Calculated properties

r2SCAN molecular dynamics gives the recoil ejection of ZnCl from the surface of initially bare amorphous InGaZnO4, with O replaced by 2 Cl at 0.9 per nm² (12.04 eV recoil along the outward surface normal applied to ZnCl as a unit, bridging ligands included, 2 Zn-O, 1 Zn-Cl and 1 Cl-Zn surface bonds, Zn 1.37 Å beneath the topmost atom, 1.16 nm² supercell, T = 0 K, single MD trajectory) (remark: a learned potential made the glass) an atomic-sphere magnetic moment of the ZnCl group at t = 92.63 fs of 0.00 μ_B, an atomic-sphere magnetic moment of the ZnCl group at t = 113.88 fs of 0.00 μ_B, an atomic-sphere magnetic moment of the ZnCl group at t = 138.23 fs of 0.22 μ_B and an atomic-sphere magnetic moment of the ZnCl group at t = 167.68 fs of 0.35 μ_B.